DFT results

[r²SCAN] Ta4CoC2 (Cmcm): density = 14.49 g/cm³, energy above competing phases = 45 meV/atom, cohesive energy = 7.95 eV/atom, states at Fermi level = 0.52 per eV per atom
[r²SCAN] sodium tantalum selenide (NaTa2Se) (P4/nmm, No. 129), no spin: density = 9.15 g/cm³, cohesive energy = 5.31 eV/atom, states at Fermi level = 0.637 per eV per atom
[r²SCAN+U+rVV10] CrTiF8 (P-1): density = 3.17 g/cm³, energy above competing phases = 10 meV/atom
[GGA-PBEsol] manganese nitride (Mn5N) (P-6m2, No. 187): density = 8.48 g/cm³, energy above competing phases = 36 meV/atom, states at Fermi level = 1.03 per eV per atom
[r²SCAN+U] calcium silver vanadium oxide (CaAg2VO4) (P-1, No. 2), no spin: density = 5.43 g/cm³, states at Fermi level = 0.04 per eV per atom
[r²SCAN] YMn2ScO6 (P31m): density = 4.86 g/cm³, energy above competing phases = 6 meV/atom, cohesive energy = 6.17 eV/atom
[r²SCAN] osmium silicide (Os2Si) (Pnma, No. 62): density = 16.97 g/cm³, energy above competing phases = 49 meV/atom, cohesive energy = 7.17 eV/atom, states at Fermi level = 0.54 per eV per atom
[r²SCAN] iron tungsten oxide (Fe2WO6) (R3m, No. 160): density = 5.31 g/cm³, energy above competing phases = 137 meV/atom, cohesive energy = 5.64 eV/atom
[r²SCAN] Au2OsO6 (P-1), no spin: density = 7.99 g/cm³, cohesive energy = 4.07 eV/atom
[r²SCAN] Al1 Li2 Mn2 Ni1 O8 (C2/m, No. 12): density = 4.28 g/cm³, energy above competing phases = 1 meV/atom, cohesive energy = 5.11 eV/atom
[r²SCAN] strontium oxide (SrO2) (P63/mmc, No. 194): density = 3.99 g/cm³, energy above competing phases = 204 meV/atom, cohesive energy = 4.39 eV/atom [expt.: SrO2 (tetragonal, I4/mmm): density = 4.7 g/cm³]
[r²SCAN+rVV10] C2 Ga2 N4 O1 (P-3, No. 147): density = 3.85 g/cm³, energy above competing phases = 217 meV/atom, cohesive energy = 5.24 eV/atom, states at Fermi level = 0.03 per eV per atom
[r²SCAN] barium lanthanum niobium arsenide (Ba2La2NbAs5) (P21/m, No. 11): density = 5.39 g/cm³, energy above competing phases = 45 meV/atom, cohesive energy = 4.64 eV/atom
[r²SCAN] Hf2TiN4 (Cmc21): density = 9.84 g/cm³, energy above competing phases = 37 meV/atom, cohesive energy = 7.00 eV/atom, states at Fermi level = 0.01 per eV per atom
[r²SCAN] barium lanthanum niobium oxide (BaLaNbO5) (P4/nmm, No. 129): density = 5.62 g/cm³, energy above competing phases = 137 meV/atom, cohesive energy = 6.56 eV/atom
[r²SCAN+rVV10] Sn2IrO6 (Pnnm): density = 8.36 g/cm³, energy above competing phases = 66 meV/atom, cohesive energy = 5.08 eV/atom, states at Fermi level = 0.09 per eV per atom